{"formula": "CdBe₄S₅", "sg": "I-4m2, No. 119", "xc": "r²SCAN", "shear modulus (Hill average) [GPa]": 48.75, "Young's modulus (Hill average) [GPa]": 123.7, "elastic constant C11 [GPa]": 165.5, "elastic constant C12 [GPa]": 30.38, "elastic constant C13 [GPa]": 65.01}
{"formula": "half-Heusler PtScSb", "xc": "PBEsol", "shear modulus (Hill average) [GPa]": 59.13, "Young's modulus (Hill average) [GPa]": 153.4, "elastic constant C11 [GPa]": 190.4, "elastic constant C12 [GPa]": 93.50, "elastic constant C44 [GPa]": 67.52, "Poisson's ratio (Hill average)": 0.297}
{"formula": "orthorhombic CdP₂", "xc": "PBEsol", "shear modulus (Hill average) [GPa]": 29.59, "Young's modulus (Hill average) [GPa]": 76.85, "Poisson's ratio (Hill average)": 0.298, "longitudinal speed of sound in a polycrystal [km/s]": 4.940, "transverse speed of sound in a polycrystal [km/s]": 2.648}
{"formula": "In₄AgNi", "sg": "P4/mmm, No. 123", "xc": "SevenNet-0 (machine-learned potential)", "shear modulus (Hill average) [GPa]": 13.90, "Young's modulus (Hill average) [GPa]": 38.70, "elastic constant C11 [GPa]": 78.51, "elastic constant C12 [GPa]": 50.62, "elastic constant C13 [GPa]": 50.20, "elastic constant C33 [GPa]": 77.70}
{"formula": "Zn₂Cd₂Mg₂TeSe₅", "sg": "Pm, No. 6", "xc": "PET-OMat-S (machine-learned potential)", "shear modulus (Hill average) [GPa]": 16.90, "Young's modulus (Hill average) [GPa]": 44.98, "highest zone-centre vibration of the computed cell [cm⁻¹]": 294.0, "energy of mixing from MgCdZnTe3 and MgCdZnSe3 in the R3m structure [meV/atom]": 29.30, "Poisson's ratio (Hill average)": 0.331, "longitudinal speed of sound in a polycrystal [km/s]": 3.817}
{"formula": "WRb₂CsO₃F₃", "sg": "R3, No. 146", "xc": "r²SCAN", "shear modulus (Hill average) [GPa]": 14.01, "Young's modulus (Hill average) [GPa]": 37.18, "elastic constant C11 [GPa]": 53.54, "elastic constant C12 [GPa]": 28.23, "elastic constant C13 [GPa]": 26.76, "elastic constant C33 [GPa]": 51.23}
{"formula": "InSbO3", "sg": "Pna21", "xc": "SevenNet-l3i5 (machine-learned potential)", "shear modulus (Hill average) [GPa]": 18.59, "Young's modulus (Hill average) [GPa]": 44.86, "highest zone-centre vibration of the computed cell [cm⁻¹]": 663.5, "Poisson's ratio (Hill average)": 0.207, "longitudinal speed of sound in a polycrystal [km/s]": 3.155, "transverse speed of sound in a polycrystal [km/s]": 1.918}
{"formula": "ordered Sr₀.₅Ca₁.₅Cu", "sg": "P4mm, No. 99", "xc": "PET-MAD-S 1.6 (machine-learned potential)", "shear modulus (Hill average) [GPa]": 16.44, "Young's modulus (Hill average) [GPa]": 40.98, "elastic constant C11 [GPa]": 60.01, "elastic constant C12 [GPa]": 11.25, "elastic constant C13 [GPa]": 10.53, "elastic constant C33 [GPa]": 57.56}
{"formula": "Cu₃K₂CsAs₂", "sg": "R-3m, No. 166", "xc": "PET-OMat-S (machine-learned potential)", "shear modulus (Hill average) [GPa]": 11.03, "Young's modulus (Hill average) [GPa]": 28.54, "elastic constant C11 [GPa]": 35.75, "elastic constant C12 [GPa]": 13.35, "elastic constant C13 [GPa]": 18.22, "elastic constant C33 [GPa]": 37.69}
{"formula": "Al₂In₃N₂As₃", "sg": "R3m, No. 160", "xc": "MACE-MPA-0 (machine-learned potential)", "shear modulus (Hill average) [GPa]": 27.54, "Young's modulus (Hill average) [GPa]": 73.70, "elastic constant C11 [GPa]": 117.9, "elastic constant C12 [GPa]": 54.60, "elastic constant C13 [GPa]": 50.43, "elastic constant C33 [GPa]": 135.9}
{"formula": "InSb", "sg": "P4₂/mnm, No. 136", "xc": "PBEsol", "shear modulus (Hill average) [GPa]": 13.59, "Young's modulus (Hill average) [GPa]": 36.54, "elastic constant C11 [GPa]": 49.59, "elastic constant C12 [GPa]": 35.08, "elastic constant C13 [GPa]": 27.63, "elastic constant C33 [GPa]": 74.73, "expt.": "InSb (F-43m): shear modulus 23 GPa (isotropic average); InSb (zincblende, F-43m): Young's modulus 61.9 GPa (isotropic polycrystal average)"}
{"formula": "Al₃Ni₂La", "sg": "P6/mmm, No. 191", "xc": "MACE-MPA-0 (machine-learned potential)", "shear modulus (Hill average) [GPa]": 54.66, "Young's modulus (Hill average) [GPa]": 138.1, "elastic constant C11 [GPa]": 156.2, "elastic constant C12 [GPa]": 57.39, "elastic constant C13 [GPa]": 70.31, "elastic constant C33 [GPa]": 169.3}
{"formula": "InGaAl4P2Bi4", "sg": "Cm", "xc": "PBEsol", "shear modulus (Hill average) [GPa]": 26.36, "Young's modulus (Hill average) [GPa]": 67.45, "Poisson's ratio (Hill average)": 0.279, "longitudinal speed of sound in a polycrystal [km/s]": 3.852, "transverse speed of sound in a polycrystal [km/s]": 2.131, "elastic Debye temperature [K]": 231.8}
{"formula": "ordered AlP₀.₂₅As₀.₅Sb₀.₂₅", "sg": "P-4m2, No. 115", "xc": "PET-OMAD-S (machine-learned potential)", "shear modulus (Hill average) [GPa]": 33.91, "Young's modulus (Hill average) [GPa]": 86.70, "elastic constant C11 [GPa]": 113.4, "elastic constant C12 [GPa]": 31.26, "elastic constant C13 [GPa]": 50.19, "elastic constant C33 [GPa]": 96.90}
{"formula": "In₂LiPtTi₂", "sg": "P-6m2, No. 187", "xc": "MACE-MPA-0 (machine-learned potential)", "shear modulus (Hill average) [GPa]": 43.36, "Young's modulus (Hill average) [GPa]": 113.4, "elastic constant C11 [GPa]": 197.7, "elastic constant C12 [GPa]": 93.50, "elastic constant C13 [GPa]": 48.01, "elastic constant C33 [GPa]": 137.4}
{"formula": "Ge3P2As", "sg": "C2/m", "xc": "PBEsol", "shear modulus (Hill average) [GPa]": 36.47, "Young's modulus (Hill average) [GPa]": 89.65, "Poisson's ratio (Hill average)": 0.229, "longitudinal speed of sound in a polycrystal [km/s]": 4.634, "transverse speed of sound in a polycrystal [km/s]": 2.747, "elastic Debye temperature [K]": 331.9}